We ran HSE06 on r2SCAN geometries on an In atom (bonded to 5 O at 2.09 to 2.31 Å) in amorphous InGaZnO4 (defect-free, quenched sample 8) (remark: such values missed their lab check, which had only other elements; a learned potential made the glass) and found that its ¹¹⁵In quadrupole coupling C_Q (eQV_zz/h) is 459 MHz.